DFT results

CaCo4In6 (I-42m)
functional: GGA-PBEsol
total magnetic moment per atom: 0.3 μ_B/atom

FeCoNi6 (Cmcm)
functional: HSE06
remark: doubtful: the run may have ended in a false, metastable or unconverged electronic or spin state
total magnetic moment per atom: 1.2 μ_B/atom

Fe4Ge (I4/m)
functional: r²SCAN
total magnetic moment per atom: 2.0 μ_B/atom

ScFeSi(100) slab (P4/nmm, No. 129), d$_{slab}$ = 7.8 Å
functional: GGA-PBEsol
total magnetic moment per atom: 0.2 μ_B/atom

Ru$_{3}$Co$_{3}$Ni$_{2}$Al$_{4}$(100) slab (P2/m, No. 10), d$_{slab}$ = 12.1 Å
functional: HISS
total magnetic moment per atom: 0.8 μ_B/atom

GdLuO3 (Pnma), (001) surface, 8.4 Å film
functional: HISS
total magnetic moment per atom: 1.4 μ_B/atom

Fe5Co3Ni2 (C2/m)
functional: r²SCAN
total magnetic moment per atom: 2.2 μ_B/atom

IrRhCoCu (P3m1), (11-20) surface, 5.3 Å film
functional: r²SCAN
total magnetic moment per atom: 1.0 μ_B/atom

CoPt2Ni (R-3m)
functional: r2SCAN+rVV10
total magnetic moment per atom: 0.8 μ_B/atom

Ca$_{2}$Co$_{2}$CuO$_{5}$ (Amm2, No. 38)
functional: r²SCAN
total magnetic moment per atom: 0.5 μ_B/atom

MnAgIn$_{2}$S$_{4}$ (I$\bar{4}$2m, No. 121)
functional: HSE06
total magnetic moment per atom: 0.6 μ_B/atom

CePd2Al7In (Cm)
functional: HSE06
total magnetic moment per atom: 0.1 μ_B/atom

Cs$_{4}$IrRhBr$_{10}$ (I4/mmm, No. 139)
functional: optB88-vdW
total magnetic moment per atom: 0.1 μ_B/atom

Fe$_{2}$Pd$_{8}$Au (C2/m, No. 12)
functional: HSE12
total magnetic moment per atom: 0.9 μ_B/atom

Pt$_{2}$Ni$_{8}$Ga(110) slab (C2/m, No. 12), d$_{slab}$ = 3.5 Å
functional: HSE06
total magnetic moment per atom: 0.7 μ_B/atom

Co$_{2}$In$_{3}$(10$\bar{1}$0) slab (P$\bar{3}$m1, No. 164), d$_{slab}$ = 11.3 Å
functional: r²SCAN
total magnetic moment per atom: 0.5 μ_B/atom

CuPtF$_{6}$ (R$\bar{3}$, No. 148)
functional: HSE06
total magnetic moment per atom: 0.1 μ_B/atom

CoFeTe4 (No. 10), 2D slab, 1 ML
functional: HSE12
total magnetic moment per atom: 0.6 μ_B/atom

CaMn$_{4}$Ge$_{6}$(001) slab (I$\bar{4}$2m, No. 121), d$_{slab}$ = 13.1 Å
functional: GGA-PBEsol
total magnetic moment per atom: 0.7 μ_B/atom

VRhMn$_{2}$Se$_{8}$ (P$\bar{1}$, No. 2)
functional: LDA
total magnetic moment per atom: 0.5 μ_B/atom

Co3Cu4 (I4mm)
functional: r²SCAN
total magnetic moment per atom: 0.8 μ_B/atom

Li$_{3}$OsO$_{4}$ (C2/m, No. 12)
functional: N12
remark: not the ground state
total magnetic moment per atom: 0.3 μ_B/atom

ScFe$_{6}$Ge$_{4}$(0001) slab (R$\bar{3}$m, No. 166), d$_{slab}$ = 6.5 Å
functional: GGA-PBEsol
remark: not the ground state
total magnetic moment per atom: 1.1 μ_B/atom

FeCN2 (P63/mmc)
functional: HSE06
remark: not the ground state
total magnetic moment per atom: 1.0 μ_B/atom

TiAlBr$_{5}$Cl (P1, No. 1)
functional: HSE06
total magnetic moment per atom: 0.1 μ_B/atom

YbRu$_{2}$Si$_{2}$, film, in (100) orientation,, roughly 8 Å in thickness, outermost Ru sites occupied by Co
functional: r²SCAN
remark: 4f moments left out
total magnetic moment per atom: 0.2 μ_B/atom

ZrMnGe2 (P4/nmm), (101) surface, 10.4 Å film
functional: GGA-PBEsol
total magnetic moment per atom: 0.5 μ_B/atom

Mn$_{2}$Co$_{4}$Ga$_{2}$C(101) slab (I4/mmm, No. 139), d$_{slab}$ = 4.2 Å
functional: GGA-PBEsol
total magnetic moment per atom: 1.1 μ_B/atom

Fe$_{2}$Al$_{3}$(001) slab (I4/mmm, No. 139), d$_{slab}$ = 21.4 Å
functional: GGA-PBEsol
total magnetic moment per atom: 0.0 μ_B/atom

cobalt monosilicide (CoSi) (Pnma, No. 62), (100) surface, d$_{slab}$ = 5.3 Å
functional: HSE06
total magnetic moment per atom: 0.6 μ_B/atom

RhNi3, (100) film, about 8 Å thick ({0001} on the underlying hexagonal axes), with Co for the outermost Ni
functional: GGA-PBEsol
total magnetic moment per atom: 1.2 μ_B/atom

Cs$_{2}$NpBr$_{6}$(111) slab (Fm$\bar{3}$m, No. 225), d$_{slab}$ = 19.0 Å
functional: r²SCAN
total magnetic moment per atom: 0.3 μ_B/atom